Compound & Case & Functional & Remark & Result \\
\hline
bare rutile GeO2(110) & ordered monolayer of the carboxylic acid C7H6O2 (R-COOH → RCOO* + H*, R = phenyl, H* on a surface anion) & r2SCAN+rVV10 on rev-vdW-DF2 geometries & not checked against measurements; sensitive to the slab's thickness; a small difference, which magnifies errors & grafting energy per additional molecule between grafting densities of 2.80 and 3.74 nm⁻² (negative = favourable) -2.0 eV; grafting energy per additional molecule between grafting densities of 3.74 and 4.20 nm⁻² (negative = favourable) -1.4 eV \\
bare W(110) substrate & ordered monolayer of the carboxylic acid C12H24O3 (R-COOH → RCOO* + ½ H2, R = 11-hydroxyundecyl) & BEEF-vdW on rev-vdW-DF2 geometries & not checked against measurements; a small difference, which magnifies errors; at one density or more, a carboxylate has bent over, and binds through its carbon too & grafting energy per additional molecule between grafting densities of 4.04 and 4.72 nm⁻² (negative = favourable) -2.0 eV \\
bare rutile TiO2(110) & ordered monolayer of the alcohol C12H26O (R-OH → RO* + H*, R = dodecyl, H* on a surface anion) & BEEF-vdW on rev-vdW-DF2 geometries & not checked against measurements; sensitive to the slab's thickness; a small difference, which magnifies errors; at one density or more, protons moved, so the layer isn't quite the equation's product & grafting energy per additional molecule between grafting densities of 2.61 and 3.49 nm⁻² (negative = favourable) -1.6 eV \\
bare Nb(110) & ordered monolayer of the thiol C10H5F17S (R-SH → RS* + ½ H2, R = 1H,1H,2H,2H-perfluorodecyl) & optB88-vdW on rev-vdW-DF2 geometries & not checked against measurements; a small difference, which magnifies errors & grafting energy per additional molecule between grafting densities of 2.61 and 3.26 nm⁻² (negative = favourable) -3.9 eV; grafting energy per additional molecule between grafting densities of 3.26 and 3.72 nm⁻² (negative = favourable) -3.7 eV \\
bare (10-10)-oriented AlN surface & ordered monolayer of the carboxylic acid C8H8O2 (R-COOH → RCOO* + H*, R = benzyl, H* on a surface anion) & rev-vdW-DF2 & not checked against measurements; a small difference, which magnifies errors & grafting energy per additional molecule between grafting densities of 2.59 and 3.24 nm⁻² (negative = favourable) -5.0 eV; grafting energy per additional molecule between grafting densities of 3.24 and 4.32 nm⁻² (negative = favourable) -2.5 eV \\
bare Ir(111) substrate & ordered monolayer of the amine C10H6F17N (R-NH2 → RNH2*, R = 1H,1H,2H,2H-perfluorodecyl) & BEEF-vdW on rev-vdW-DF2 geometries & not checked against measurements; a thicker slab probably binds a little more strongly; a small difference, which magnifies errors & grafting energy per additional molecule between grafting densities of 2.24 and 2.62 nm⁻² (negative = favourable) -1.6 eV; grafting energy per additional molecule between grafting densities of 2.62 and 3.14 nm⁻² (negative = favourable) -1.5 eV \\
(0001)-oriented α-Al2O3 with a hydroxylated surface (15.3 bridging OH sites/nm²) & ordered monolayer of the aminosilane C15H35NOSi (O-H* + R-SiMe2(NMe2) → O-SiMe2R* + HNMe2, R = 11-hydroxyundecyl) & r2SCAN+rVV10 on rev-vdW-DF2 geometries & not checked against measurements; a small difference, which magnifies errors & grafting energy per additional molecule between grafting densities of 2.04 and 2.56 nm⁻² (negative = favourable) -1.1 eV; grafting energy per additional molecule between grafting densities of 2.56 and 3.41 nm⁻² (negative = favourable) 2.1 eV \\
bare (110)-oriented NiAl surface & ordered monolayer of the thiol C11H24OS (R-SH → RS* + ½ H2, R = 11-hydroxyundecyl) & BEEF-vdW on rev-vdW-DF2 geometries & not checked against measurements; a small difference, which magnifies errors & grafting energy per additional molecule between grafting densities of 3.46 and 4.33 nm⁻² (negative = favourable) -1.3 eV \\
bare Pd(111) substrate & ordered monolayer of the amine C18H39N (R-NH2 → RNH2*, R = octadecyl) & BEEF-vdW on rev-vdW-DF2 geometries & not checked against measurements; r2SCAN+rVV10's magnetism here may be an artefact; a small difference, which magnifies errors & grafting energy per additional molecule between grafting densities of 3.81 and 4.36 nm⁻² (negative = favourable) -0.9 eV; grafting energy per additional molecule between grafting densities of 4.36 and 5.09 nm⁻² (negative = favourable) 1.0 eV \\
wurtzite ZnO, clean (10-10) surface & ordered monolayer of the phosphonic acid C11H23O3P (R-PO(OH)2 → RPO3H* + H*, R = undec-10-enyl, H* on a surface anion) & optB88-vdW on rev-vdW-DF2 geometries & not checked against measurements; a small difference, which magnifies errors; at one density or more, protons moved, so the layer isn't quite the equation's product & grafting energy per additional molecule between grafting densities of 2.39 and 2.98 nm⁻² (negative = favourable) -4.5 eV \\
bare (110)-oriented RuAl surface & ordered monolayer of the alkyne C10H18 (R-C≡CH → RCC* + ½ H2, R = octyl) & rev-vdW-DF2 & not checked against measurements; r2SCAN+rVV10's magnetism here may be an artefact; a small difference, which magnifies errors & grafting energy per additional molecule between grafting densities of 3.19 and 3.99 nm⁻² (negative = favourable) -3.6 eV; grafting energy per additional molecule between grafting densities of 3.99 and 5.32 nm⁻² (negative = favourable) -2.2 eV \\
clean (001) surface of monoclinic ZrO2 & ordered monolayer of the thiol C4H10S (R-SH → RS* + H*, R = butyl, H* on a surface anion) & r2SCAN+rVV10 on rev-vdW-DF2 geometries & not checked against measurements; the surface may rebuild to a lower form; a small difference, which magnifies errors & grafting energy per additional molecule between grafting densities of 2.48 and 3.73 nm⁻² (negative = favourable) -1.6 eV \\
bare Ru(10-10) substrate & ordered monolayer of the amine C4H11N (R-NH2 → RNH2*, R = butyl) & optB88-vdW on rev-vdW-DF2 geometries & not checked against measurements; a small difference, which magnifies errors & grafting energy per additional molecule between grafting densities of 3.49 and 4.36 nm⁻² (negative = favourable) -1.4 eV \\
bare tetragonal SrTiO3(001), TiO2-ended & ordered monolayer of the thiol C12H26S (R-SH → RS* + H*, R = dodecyl, H* on a surface anion) & BEEF-vdW on rev-vdW-DF2 geometries & not checked against measurements; a small difference, which magnifies errors; at one density or more, protons moved, so the layer isn't quite the equation's product & grafting energy per additional molecule between grafting densities of 3.30 and 4.95 nm⁻² (negative = favourable) -1.1 eV \\
H-passivated Si(111) surface with one H per top-layer Si & ordered monolayer of the alkene C8H7F9 (Si-H* + R-CH=CH2 → Si-CH2CH2R*, R = 1H,1H,2H,2H-perfluorohexyl) & optB88-vdW on rev-vdW-DF2 geometries & not checked against measurements; a small difference, which magnifies errors & grafting energy per additional molecule between grafting densities of 2.23 and 2.61 nm⁻² (negative = favourable) -2.1 eV; grafting energy per additional molecule between grafting densities of 2.61 and 3.13 nm⁻² (negative = favourable) -2.3 eV \\
4H-SiC(0001), with one OH on each top Si atom & ordered monolayer of the aminosilane C16H34F3NSi (O-H* + R-SiMe2(NMe2) → O-SiMe2R* + HNMe2, R = 12,12,12-trifluorododecyl) & rev-vdW-DF2 & not checked against measurements; on the hexagonally stacked one of this polytype's two terraces; a small difference, which magnifies errors; at one density or more, the reference surface relaxed to a lower form & grafting energy per additional molecule between grafting densities of 2.04 and 2.44 nm⁻² (negative = favourable) -0.7 eV; grafting energy per additional molecule between grafting densities of 2.44 and 3.05 nm⁻² (negative = favourable) -0.8 eV \\